First-principles data

At the DFT-PBEsol level, BaTeF6 [C2] shows a formation energy of -2.82 eV/atom.
According to DFT-PBEsol, Hg2Tl4SeO [P2/m] has a formation energy of -0.26 eV/atom.
According to DFT-PBEsol, Mg2AgAl [P63/mmc] has a formation energy of -0.11 eV/atom.
According to DFT-HSE06, Cs4CrGeBr12 [R-3m] (remark: doubtful: it includes the strain energy of another functional's geometry) has a formation energy of -1.30 eV/atom.